{"formula": "cassiterite (SnO₂)", "case": "Y_Sn, charge -1, atom: Sn with 6 O at 2.02 to 2.08 Å, 3.2 Å from the defect", "xc": "r²SCAN", "Bader charge of Sn (ground state) [e]": 2.58, "change in the Bader charge of Sn (from the perfect crystal) [e]": 0.00}
{"formula": "low quartz (SiO₂)", "case": "Sn_Si-B_Si associate, charge -1, atom: Sn with 4 O at 1.89 to 1.95 Å, part of the defect", "xc": "r²SCAN", "Bader charge of Sn (ground state) [e]": 2.50}